Simulation summary

the study of a defect (r2SCAN, against HSE06's band edges) run on α-AlF3 (#167), Cl_i defect finished: defect formation energy (DFE) with EF at the center of the band gap, under defect-favoring growth conditions = 5.76 eV, chlorine interstitial defect formation energy relative to the pure element, with the Fermi level at midgap = 4.56 eV